compound  symmetry  case  theory  remark  result
hexagonal wurtzite ZnS  -  stress-free, uniform polarization reversal through the layered hexagonal structure  r2SCAN+rVV10  this method missed its lab check; real films switch at far lower fields  intrinsic coercive field from the maximum slope of the switching path, forward 34.1 MV/cm; intrinsic coercive field from the maximum slope of the switching path, backward 33.9 MV/cm
SiH₃Cl adsorbed on silicon-terminated IrSi(011) (lattice axes b < a < c) with a precoverage of 8.9 Cl per nm²  -  1.57 nm² cell  RPBE//rev-vdW-DF2  the same calculation in rev-vdW-DF2 missed its lab check on clean surfaces  surface binding energy of the adsorbate, E_b (negative if bound) 0.28 eV
ZrCl₄ on α-quartz SiO₂(10-10) with 7.6 vicinal OH nm⁻²  -  coverage 0.76 per nm², intact  RPBE-D3//r2SCAN+rVV10  the same calculation in r2SCAN+rVV10 missed its lab check  adsorption energy, negative when adsorption is favourable -0.72 eV
RhSi  Pnma  Cr migration by the vacancy mechanism, on Rh's site, paired with a vacancy of Rh, axes b < a < c  DFT (r2SCAN)  -  Q_B(Cr, TS) from Bader charge analysis 0.73 e; μ(Cr) at the transition state 2.45 μ_B; saddle-point relaxation volume 1.8 Å^3; d_min(Cr-Si) at the TS 2.42 angstrom; d_min(Cr-Rh) at the TS 2.84 angstrom
monoclinic ZrO₂  P2₁/c  Y_Zr–Mg_Zr complex, charge -1, atom: O with 1 O at 1.49 Å, 1 Mg at 2.07 Å, 1 Zr at 2.23 Å and 1 Y at 2.86 Å, 2.1 Å from the defect  HSE06 ΔSCF on r2SCAN geometries  such values missed their lab check  O 1s binding energy shift with respect to the corresponding site in the pristine bulk 2.21 eV; O 1s core-level shift with respect to the site-averaged pristine bulk value 1.96 eV
tetragonal (P42/nmc) ZrO2 with Ge on 6.25% of the cation sites and Ce on 6.25% of the cation sites  -  stress-free, one quasi-random Zr28Ge2Ce2O64 cell  r2SCAN+rVV10  -  V/N_cation 33.65 Å^3
layered hexagonal AlN alloyed with Li and P (16.7% and 16.7% of the cation sublattice, respectively), flat layers imposed  -  stress-free, one quasi-random Al32Li8P8N48 cell  DFT (PBEsol)  the same calculation in HSE06 missed its lab check  calculated band-gap energy (counting any defect levels) 0.47 eV
zinc-blende InAs  F-43m  Si on In's site, charge +1  HSE06 (partly with r2SCAN force constants) + T-matrix  not checked against measurements; the defect's scattering is probably a little low; a charged defect's resonance can depend on the cell's size  frequency of the lowest phonon-scattering resonance, sharp or broad, determined from scattering phase shifts 2.6 THz
Zn-decorated Σ9 (114)[1-10] symmetric tilt grain boundary in bcc W  -  substituting for W, 1.17 solute atoms per nm²  PBEsol + Landauer transport  the same calculation in r2SCAN missed its lab check on pure metals' clean boundaries; may not be converged  impurity-induced excess boundary resistance (resistance × area) 0.020 fΩ m²; RA product 1.25 fΩ m²; average electron reflection coefficient 54.3 %; Landauer conductance per unit area 0.4354 ×10¹⁵ S/m²
the reaction Ru(C6H6)(tmm)* → Ru(cyclo[CCHCHCHCHCH])(tmm)* + H* on Ru(0001) precovered with 7.5 CO per nm²  -  1.59 nm² cell, tmm: trimethylenemethane  harmonic transition-state theory on RPBE//rev-vdW-DF2  any barrier to entering the layer is left out; may be too fast, as any rise to the separated fragments isn't counted  decadic logarithm of the reactive sticking coefficient at 300 °C in the absence of blocking by the layer -20.9
reaction chd* → cyclo[CH2CHCHCHCHCH]* + H* on Ir(111) precovered with 2.5 Me-amd per nm²  -  1.61 nm² cell, Me-amd: N,N'-dimethylacetamidinate, chd: 1,3-cyclohexadiene  harmonic transition-state theory on optB88-vdW//rev-vdW-DF2  the same calculation in rev-vdW-DF2 missed its lab check on clean surfaces' barriers; may be too fast, as any rise to the separated fragments isn't counted  log10 of the forward rate constant in s⁻¹ at 200 °C 4.9; log10 of the forward rate constant in s⁻¹ at 300 °C 6.3; log10 of the forward rate constant in s⁻¹ at 400 °C 7.3
ZrSiO4  I41/amd  La on Zr's site next to interstitial H, charge -1, spin 1/2, about C1 symmetry  PBEsol on HSE06 geometries  this charge is never the stable one  sum of H atomic spin populations 0.01 electrons; sum of La atomic spin populations 0.01 electrons; sum of O atomic spin populations 0.21 electrons; sum of Si atomic spin populations 0.03 electrons; sum of Zr atomic spin populations 0.74 electrons
monoclinic HfO2  P21/c  W on Hf's site next to a vacancy of O, charge +1, spin 1/2, on the O site with 4 Hf at a mean 2.20 Å, about C1 symmetry, nucleus: Hf with 7 O at 2.04 to 2.23 Å, 3.38 Å from the atom with the most spin  hybrid DFT (HSE06)  hardly checked against measurements for such a metal; the isotropic part lacks core polarization  hafnium-177 hyperfine interaction tensor eigenvalue closest to zero 22.4 MHz; ¹⁷⁷Hf principal hyperfine coupling constant (middle by magnitude) 23.1 MHz; principal component of A(¹⁷⁷Hf) with the largest absolute value 24.7 MHz
β-Si₃N₄(0001) (6.0 NH₂/nm², 6.0 NH/nm²)  -  N atom (in a molecule with no bond to the surface; bonded to 2 H and C; accepting an H bond from N, donating 2 H bonds to N) of intact adsorbed (3-aminopropyl)triethoxysilane, coverage 0.67 per nm²  PBEsol ΔSCF on r2SCAN+rVV10 geometries  its lab check passed, but had no case like this  binding energy E_b of the nitrogen 1s level with respect to the vacuum level of the surface without adsorbates (calibrated to one measured line) 402.54 eV; N 1s CLS relative to the substrate component 1.99 eV
(110) surface of CuCl  -  reaction Cu* + Cl* + Hhfac(g) → Cu(hfac)* + HCl(g) at a top Cu atom (originally bonded to 3 Cl), 1.60 nm² cell  RPBE//r2SCAN+rVV10  not checked against measurements; the whole slab distorted, so it may not be the real surface  ligand uptake energy (negative = exothermic) 1.44 eV
In-Ga-O in the amorphous phase (In:Ga at. ratio 2:1)  -  H atom (neighbours Ga at 1.65 Å (which has 4 O), In at 2.20 Å (5 O); nearest O at 2.55 and 2.75 Å) at an O vacancy holding one H (charge -1; as H on metal; the missing O was bonded to 1 In and 2 Ga; nearest metals Ga at 1.8 Å, Ga at 2.0 Å, In at 2.4 Å, Ga at 2.8 Å and In at 3.1 Å)  LAK on r2SCAN geometries  such values missed their lab check, which had only other elements; a learned potential made the glass; it may ionize in a larger cell; metals trap two of the electrons, and in HSE06 such forms are almost never as stable as charge +1  ²H NMR quadrupolar coupling parameter C_Q 0.069 MHz; asymmetry parameter of the nuclear quadrupole interaction 0.11